{"formula": "PbSnTe2(010) surface", "sg": "C2/m, monoclinic", "case": "6.9 Å slab", "xc": "MACE-MPA-0 (machine-learned potential)", "surface energy γ [J/m2]": 0.4}
{"formula": "Fe3Co2(0001) surface", "sg": "R-3m, rhombohedral", "case": "4.1 Å slab", "xc": "DFT-PBE", "surface energy γ [J/m2]": 2.5}
{"formula": "Cu2Zn", "sg": "C2/m", "case": "(100) surface, 3.9 Å film", "xc": "DFT (LDA)", "remark": "doubtful: it includes the strain energy of another functional's geometry", "surface energy γ [J/m2]": 1.7}
{"formula": "η-Hf3N2(11-20) surface", "sg": "R-3m, rhombohedral", "case": "11.3 Å slab", "xc": "PET-MAD-S 1.6 (machine-learned potential)", "surface energy γ [J/m2]": 2.6}
{"formula": "CoAg2Cu", "sg": "C2/m", "case": "(010) surface, 6.7 Å film", "xc": "DFT-PBEsol", "surface energy γ [J/m2]": 1.3}
{"formula": "NiAs-type chromium monoantimonide(11-20) surface", "sg": "P6_3/mmc, hexagonal", "case": "8.0 Å slab", "xc": "DFT (LDA)", "surface energy γ [J/m2]": 1.5}
{"formula": "TiGeSi", "sg": "C2/c", "case": "(001) surface, 4.3 Å film", "xc": "r²SCAN+rVV10", "remark": "doubtful: it includes the strain energy of another functional's geometry", "surface energy γ [J/m2]": 1.8}
{"formula": "MoRuNi", "sg": "C2/m", "case": "(001) surface, 12.0 Å film", "xc": "PET-OMat-S (machine-learned potential)", "surface energy γ [J/m2]": 2.9}